{"formula": "Ge2 Li5", "sg": "R-3m", "xc": "PBE", "calculated band gap E_g [eV]": 0.00}
{"formula": "CuVF7", "sg": "Imma", "xc": "r²SCAN+U", "ΔH_f [eV/atom]": -2.46}
{"formula": "Mn1 Ni2 Sb2 Zr1", "sg": "I-42d", "xc": "r²SCAN", "ΔH_f [eV/atom]": -0.59}
{"formula": "LiAlS2", "sg": "P41212", "xc": "r²SCAN", "average volume per atom [Å³/atom]": 20.5}
{"formula": "Co1 O6 Pa2", "sg": "C2/c", "xc": "r²SCAN+U", "density [g/cc]": 9.10, "decomposition energy (negative if stable) [meV per atom]": 6}
{"formula": "NH2Se3Br2", "sg": "P-1", "xc": "r²SCAN+D4", "net magnetization [μ_B/atom]": 0.00}
{"formula": "Hg1 K4 P2", "sg": "R-3m", "xc": "HSE06", "calculated min. direct gap [eV]": 1.77}
{"formula": "Ca3 Cu2 Pt2 Si4", "sg": "Immm", "xc": "r²SCAN", "decomposition energy (negative if stable) [meV per atom]": 36}